First-principles data

## zinc-blende copper monobromide
r²SCANh results
c33: 56.1 GPa
c44: 17.0 GPa
c66: 17.0 GPa
experimental value: C44 14.7 GPa

## colquiriite lithium calcium aluminium fluoride
RPBE results
c33: 94.2 GPa
c44: 39.0 GPa
c66: 32.9 GPa

## spinel-type potassium mercuricyanide
r²SCAN+D4 results
c33: 22.4 GPa
c44: 1.8 GPa
c66: 1.8 GPa

## niobium tin carbide MAX phase
SCAN results
c33: 264 GPa
c44: 112 GPa
c66: 79.3 GPa

## orthorhombic lanthanum gallium oxide (#62)
DFT (LDA) results
c33: 336 GPa
c44: 101 GPa
c66: 91.4 GPa

## orthorhombic CaZrO3 (Pnma)
DFT-r2SCAN results
c33: 269 GPa
c44: 84.6 GPa
c66: 96.3 GPa

## B1 rubidium chloride
PBE+D3 results
c33: 39.7 GPa
c44: 4.6 GPa
c66: 4.6 GPa
experimental value: C44 4.7 GPa (rock salt, single crystal)

## rock-salt strontium monoselenide (#225)
r²SCAN+D3 results
c33: 111 GPa
c44: 23.1 GPa
c66: 23.1 GPa

## orthorhombic iron diselenide
vdW-DF3-opt2 results
c33: 244 GPa
c44: 72.3 GPa
c66: 120 GPa

## L12 Ni3Fe
optB88-vdW results
c33: 280 GPa
c44: 123 GPa
c66: 123 GPa
experimental value: C44 124 GPa (298 K)

## xenotime holmium(III) phosphate
DFT-PBE results
c33: 357 GPa
c44: 72.4 GPa
c66: 19.7 GPa

## wolframite-type magnesium wolframate
revTPSS results
c33: 280 GPa
c44: 74.1 GPa
c66: 45.2 GPa

## orthorhombic osmium diboride
DFT-r2SCAN results
c33: 790 GPa
c44: 190 GPa
c66: 206 GPa

## beta-FeB (Pnma)
vdW-DF-cx results
c33: 536 GPa
c44: 209 GPa
c66: 207 GPa

## CePO4 (P21/c)
HSEsol results
c33: 196 GPa
c44: 54.1 GPa
c66: 49.7 GPa

## GdPdBi (F-43m)
vdW-DF2 results
c33: 89.4 GPa
c44: 25.9 GPa
c66: 25.9 GPa